formula; symmetry; method; density [g/cm³]; energy above competing phases [meV/atom]; cohesive energy [eV/atom]; measured
MgB7; Imma; r²SCAN; 2.64; -30; 5.79; density = 2.59 g/cm³ (MgAlB14 type, powder)